DFT results

At the optB88-vdW//rev-vdW-DF2 level, the reaction Mo(CO)(NO)* → Mo(NO)* + CO* on Mo(111) (remark: this method puts whole depositions too far uphill) shows a reaction energy (each species adsorbed separately) of 0.24 eV.

At the optB88-vdW//rev-vdW-DF2 level, the step HI* + O* → OH* + I* on Ru(0001) with a preadsorbed O coverage of 11.8 nm⁻² (cell cross-section 1.02 nm^2) (remark: not checked against measurements) shows a reaction energy (each species adsorbed separately) of -1.15 eV.